DFT results

| Crystal | Symmetry | System | Functional | Remark | Result |
|---|---|---|---|---|---|
| ferroelectric orthorhombic HfO₂ | - | defect pair of the O vacancy and a N-on-O substitution, most favourable atomic arrangement for each defect charge | HSE06 | not checked against measurements | relaxation volume (charge 0) 0.5 Å³ |
| diamond cubic Si | - | substitutional Rh impurity, most favourable atomic arrangement for each defect charge | DD-r²SCAN | the spin is unsure | relaxation volume (charge -1, Fermi level at the valence band top) -5.4 Å³; relaxation volume (charge -1, Fermi level at the conduction band bottom) -2.6 Å³; slope of the formation energy with tensile biaxial strain in the (001) plane (charge -1, Fermi level at the valence band top, minimum over orientations) -41 meV/%; slope of the formation energy with tensile biaxial strain in the (001) plane (charge -1, Fermi level at the valence band top, maximum over orientations) 83 meV/%; slope of the formation energy with tensile strain under uniaxial stress along [110] (charge -1, Fermi level at the valence band top, minimum over orientations) -111 meV/%; slope of the formation energy with tensile strain under uniaxial stress along [110] (charge -1, Fermi level at the valence band top, maximum over orientations) 73 meV/% |
| bixbyite In₂O₃ | - | Ga in an interstitial position, most stable configuration on the diffusion path | HSE06 | a rival form or path lies close; not checked against measurements | relaxation volume (charge +3, Fermi level at the valence band top) 22.0 Å³; relaxation volume (charge +3, Fermi level at the conduction band bottom) 39.8 Å³ |
| AuAl₂ | #225 | Al-on-Au antisite | r2SCAN | - | relaxation volume (96-site supercell) 2.8 Å³; Bader charge of the antisite Al atom -1.59 e |
| 4H-SiC | P63mc | Cl on C's site next to interstitial H, in its lowest form at each charge | r2SCAN | not checked against measurements | relaxation volume (charge +2, Fermi level at the valence band top) 13.5 Å³; relaxation volume (charge +2, Fermi level at the conduction band bottom) 14.2 Å³; slope of the formation energy with tensile biaxial strain in the (001) plane (charge +2, Fermi level at the valence band top) -421 meV/%; slope of the formation energy with tensile strain under uniaxial stress along [100] (charge +2, Fermi level at the valence band top, minimum over orientations) -172 meV/%; slope of the formation energy with tensile strain under uniaxial stress along [100] (charge +2, Fermi level at the valence band top, maximum over orientations) -161 meV/% |
| periclase (MgO) | - | P-on-O substitution, most favourable atomic arrangement for each defect charge | r2SCAN | not checked against measurements | relaxation volume (charge 0) 20.9 Å³ |
| α-GaN | - | defect pair of a F-on-N substitution and a F-on-N substitution, most favourable atomic arrangement for each defect charge | r2SCAN | not checked against measurements | relaxation volume (charge 0) 9.1 Å³; slope of the formation energy with tensile biaxial strain in the (001) plane (charge 0) -211 meV/%; slope of the formation energy with tensile strain under uniaxial stress along [100] (charge 0, minimum over orientations) -129 meV/%; slope of the formation energy with tensile strain under uniaxial stress along [100] (charge 0, maximum over orientations) -10 meV/% |
| beta-Si₃N₄ | #176 | Pd-on-Si substitution, most favourable atomic arrangement for each defect charge | DD-r²SCAN | the spin is unsure; not checked against measurements | relaxation volume (charge 0) 7.6 Å³ |
| Ni₂Si | #62 | boron displaced off-center from the nickel lattice site, Ni 4c site with nearest-neighbor Si at 2.32 Å | r2SCAN | - | relaxation volume (192-site supercell) 1.0 Å³; distance from the defect atom to the nearest Ni atom 1.93 Å; displacement of the B defect atom from the center of its site 1.17 Å; Bader charge of the B defect atom -0.30 e |
| alpha-quartz SiO₂ | #154 | defect pair of a C-on-Si substitution and a B-on-Si substitution, most favourable atomic arrangement for each defect charge | r2SCAN | not checked against measurements | relaxation volume (charge 0) -9.1 Å³ |
| TiSi2 | Fddd | Ti vacancy, with a the shortest axis and c the longest | r2SCAN | - | relaxation volume (192-site supercell) -3.6 Å³; distance from the vacant site to the nearest Si atom 2.42 Å |
| α-Al2O3 | R-3c | P on O's site, in its lowest form at each charge | DD-r²SCAN | not checked against measurements | relaxation volume (charge +1, Fermi level at the valence band top) 15.9 Å³; relaxation volume (charge +1, Fermi level at the conduction band bottom) 24.0 Å³; slope of the formation energy with tensile biaxial strain in the (001) plane (charge +1, Fermi level at the valence band top) -403 meV/%; slope of the formation energy with tensile strain under uniaxial stress along [100] (charge +1, Fermi level at the valence band top, minimum over orientations) -165 meV/%; slope of the formation energy with tensile strain under uniaxial stress along [100] (charge +1, Fermi level at the valence band top, maximum over orientations) -115 meV/% |
| ZrSi | #63 | Zr vacancy | r2SCAN | - | relaxation volume (96-site supercell) -2.2 Å³ |
| wurtzite AlN | - | Ta-on-Al substitution, most favourable atomic arrangement for each defect charge | r2SCAN | not checked against measurements | relaxation volume (charge 0) 7.1 Å³; slope of the formation energy with tensile biaxial strain in the (001) plane (charge 0) -232 meV/%; slope of the formation energy with tensile strain under uniaxial stress along [100] (charge 0) -83 meV/% |
| Al₃Sc | #221 | Si_Al at the (111) APB, one half-crystal displaced by 1/2[11̄0] relative to the other | r²SCAN (VASP) | - | relaxation volume (far from the fault) -3.5 Å³ |
| rutile SnO2 | P42/mnm | In on Sn's site, in its lowest form at each charge | HSEsol | not checked against measurements | relaxation volume (charge +1, Fermi level at the valence band top) 6.2 Å³; relaxation volume (charge +1, Fermi level at the conduction band bottom) 14.8 Å³ |
| baddeleyite (ZrO₂) | - | Cu-on-Zr substitution, most favourable atomic arrangement for each defect charge | HSE06 | not checked against measurements | relaxation volume (charge -3, Fermi level at the valence band top) 7.1 Å³; relaxation volume (charge -3, Fermi level at the conduction band bottom) 8.8 Å³; slope of the formation energy with tensile biaxial strain in the (001) plane (charge -3, Fermi level at the valence band top) -245 meV/%; slope of the formation energy with tensile strain under uniaxial stress along [100] (charge -3, Fermi level at the valence band top) -141 meV/% |
| WSi₂ | #139 | P in an interstitial position | r2SCAN | a host atom left its site as it relaxed | relaxation volume (225-site supercell) 19.8 Å³; distance from the defect atom to the nearest Si atom 2.07 Å |
| Mo | #229 | substitutional Ni impurity | PBEsol | this method missed its lab check | relaxation volume -4.1 Å³; slope of the formation energy with tensile biaxial strain in the (110) plane 78 meV/%; slope of the formation energy with tensile strain under uniaxial stress along [100] 35 meV/% |
| zinc-blende GaP | - | Ga self-interstitial, most favourable atomic arrangement for each defect charge | DD-r²SCAN | not checked against measurements | relaxation volume (charge +3, Fermi level at the valence band top) 23.8 Å³; relaxation volume (charge +3, Fermi level at the conduction band bottom) 15.3 Å³; slope of the formation energy with tensile biaxial strain in the (001) plane (charge +3, Fermi level at the valence band top) -154 meV/%; slope of the formation energy with tensile strain under uniaxial stress along [110] (charge +3, Fermi level at the valence band top) -76 meV/% |
| ordered Hf₀.₅Zr₀.₅O₂ | #7 | F-on-O substitution, ordered alloy, lowest-energy configuration for each charge state | r2SCAN | not checked against measurements | relaxation volume (charge +1, Fermi level at the valence band top) 0.5 Å³; relaxation volume (charge +1, Fermi level at the conduction band bottom) 2.6 Å³; slope of the formation energy with tensile biaxial strain in the (001) plane (charge +1, Fermi level at the valence band top) -10 meV/%; slope of the formation energy with tensile strain under uniaxial stress along [100] (charge +1, Fermi level at the valence band top) -23 meV/% |
| Al3Li | Pm-3m | interstitial N | r2SCAN | - | relaxation volume (216-site supercell) 2.4 Å³; distance from the defect atom to the nearest Al atom 1.97 Å; Bader charge of the N defect atom -2.75 e |
| InGaZnO4 | P2/m | Ga on Zn's site next to Zn on Ga's site, with its cations ordered, in its lowest form at each charge | HSEsol | not checked against measurements | relaxation volume (charge +1, Fermi level at the valence band top) 2.2 Å³; relaxation volume (charge +1, Fermi level at the conduction band bottom) 5.8 Å³ |
| diamond-cubic Ge | Fd-3m | interstitial Be, in the lowest form on its migration path | PBEsol | the same calculation in r2SCAN missed its lab check | relaxation volume (charge +2, Fermi level at the valence band top) 12.8 Å³; relaxation volume (charge +2, Fermi level at the conduction band bottom) 27.0 Å³ |
| Rh | Fm-3m | Pd on Rh's site next to a vacancy of Rh, in the lowest form on its migration path | PBEsol | a rival form or path lies close; this method missed its lab check | relaxation volume -3.8 Å³ |
| zinc-blende GaAs | - | Ti-on-Ga substitution, most favourable atomic arrangement for each defect charge | HSE06 | - | relaxation volume (charge +1, Fermi level at the valence band top) 5.3 Å³; relaxation volume (charge +1, Fermi level at the conduction band bottom) 24.1 Å³; slope of the formation energy with tensile biaxial strain in the (001) plane (charge +1, Fermi level at the valence band top) -27 meV/%; slope of the formation energy with tensile strain under uniaxial stress along [110] (charge +1, Fermi level at the valence band top) -13 meV/% |
| Ru₂Si | #62 | oxygen displaced off-center from the ruthenium lattice site, Ru 4c site with nearest-neighbor Si at 2.45 Å | r2SCAN | - | relaxation volume (192-site supercell) 0.1 Å³; distance from the defect atom to the nearest Si atom 1.77 Å; displacement of the O defect atom from the center of its site 1.05 Å; Bader charge of the O defect atom -1.24 e |
| diamond (C) | - | defect pair of a substitutional N impurity and a substitutional As impurity, most favourable atomic arrangement for each defect charge | DD-r²SCAN | the pair may not be bound | relaxation volume (charge +2, Fermi level at the valence band top) 10.7 Å³; relaxation volume (charge +2, Fermi level at the conduction band bottom) 12.4 Å³; slope of the formation energy with tensile biaxial strain in the (001) plane (charge +2, Fermi level at the valence band top) -560 meV/%; slope of the formation energy with tensile strain under uniaxial stress along [110] (charge +2, Fermi level at the valence band top, minimum over orientations) -288 meV/%; slope of the formation energy with tensile strain under uniaxial stress along [110] (charge +2, Fermi level at the valence band top, maximum over orientations) -266 meV/% |
| β-Ga2O3 | C2/m | Li on Ga's site, in its lowest form at each charge | r2SCAN | not checked against measurements | relaxation volume (charge -1, Fermi level at the valence band top) 1.1 Å³; relaxation volume (charge -1, Fermi level at the conduction band bottom) -6.1 Å³ |
| zinc-blende Si₀.₅Ge₀.₅ | #216 | defect pair of H in an interstitial position and a C-on-Si substitution, ordered alloy, lowest-energy configuration for each charge state | r2SCAN | not checked against measurements | relaxation volume (charge 0) -7.5 Å³; slope of the formation energy with tensile biaxial strain in the (001) plane (charge 0) 51 meV/%; slope of the formation energy with tensile strain under uniaxial stress along [110] (charge 0, minimum over orientations) -26 meV/%; slope of the formation energy with tensile strain under uniaxial stress along [110] (charge 0, maximum over orientations) 76 meV/% |
| ScAl | #221 | Al-on-Sc antisite | r2SCAN | - | relaxation volume (216-site supercell) -5.5 Å³; distance from the defect atom to the nearest Al atom 2.83 Å; Bader charge of the Al defect atom -0.22 e |
| Al₂Sc | #227 | Sc-on-Al antisite | r2SCAN | - | relaxation volume (96-site supercell) 12.2 Å³ |